## Zr6VSb2 (P31m, trigonal), In_Sb, site fraction 1/6
LDA results
N(E) within ~0.4 eV of EF: 0.934 states/eV per atom

## LaAgAl4Ge2 (R-3m, rhombohedral), Ge_Al^{0} (4-fold site), 32-atom host supercell
rMS-RPBEl results
N(E) within ~0.4 eV of EF: 0.297 states/eV per atom

## Ca8As5Se (I-4, tetragonal), V_Ca^{0} (site 1 of 2), 28-atom host supercell
BLYP results
N(E) within ~0.4 eV of EF: 0.471 states/eV per atom

## TaRuSi (Pnma)
r2SCAN results
N(E) within ~0.4 eV of EF: 0.562 states/eV per atom

## La2SnGe2 (P4/mbm), Sb substituting for Sn, 1 in 6
r2SCAN results
N(E) within ~0.4 eV of EF: 0.438 states/eV per atom

## Ba3Zn4Si4 (Immm, orthorhombic), Si_Zn^{0} (4-fold site), 33-atom host supercell
AM05 results
N(E) within ~0.4 eV of EF: 0.370 states/eV per atom

## Y2IrRh (P4/mmm, tetragonal)
r2SCAN results
N(E) within ~0.4 eV of EF: 0.396 states/eV per atom

## Th3P4-type La3Se4, Ba_La, site fraction 1/12
HSE06 results
N(E) within ~0.4 eV of EF: 0.506 states/eV per atom

## Sr3FeN3 (P63/m, hexagonal), Y_Sr, site fraction 1/12
PBEsol results
N(E) within ~0.4 eV of EF: 0.441 states/eV per atom
degree of spin polarisation around EF: 4.10 %
cell spin magnetic moment: 0.534 μB
highest spin moment of any atom: 1.791 μB

## HfIr2In (I4/mmm, tetragonal)
MS-PBEl results
N(E) within ~0.4 eV of EF: 0.216 states/eV per atom

## Ti2Cu3Al (P63/mmc, hexagonal), V_Al^{0}, 36-atom host supercell
PBEsol results
N(E) within ~0.4 eV of EF: 0.979 states/eV per atom
degree of spin polarisation around EF: 22.05 %
highest spin moment of any atom: 0.992 μB

## Ti4CoCu3 (I4mm, tetragonal), Ti_Cu^{0} (next to 4 Co, 4 Cu and 6 Ti), 32-atom host supercell
GAM results
N(E) within ~0.4 eV of EF: 0.999 states/eV per atom

## Ir4SnPb3 (Imm2, orthorhombic)
BEEF-vdW results
N(E) within ~0.4 eV of EF: 0.590 states/eV per atom
IrSn–IrPb mixing energy (P63/mmc endmembers as reference): 2.321 meV atom⁻¹

## Ti5CuSb2 (I4/mcm, tetragonal), Hf_Ti (6-fold site), doped with 10% hafnium
HSE06 results
N(E) within ~0.4 eV of EF: 0.693 states/eV per atom

## MnPd2Au (P4/mmm, tetragonal), H_i^{0}, 32-atom host supercell
r²SCAN+rVV10 results
N(E) within ~0.4 eV of EF: 0.346 states/eV per atom
degree of spin polarisation around EF: -0.33 %
cell spin magnetic moment: 36.25 μB
highest spin moment of any atom: 4.312 μB

## PtCu3 (Pm-3m, cubic), Na_Pt, doped with 12.5% sodium
r2SCAN results
N(E) within ~0.4 eV of EF: 0.360 states/eV per atom